First-principles data

DFT (PBE) gives Au5Bi (R32) (uniaxial ε_[1-100] = +1.6%, ε_⊥ = 0) a mean distance to the nearest neighbour of 2.909 Å, a shortest distance from Au to its first shell of neighbours of 2.886 Å and a longest distance from Au to its first shell of neighbours of 3.377 Å.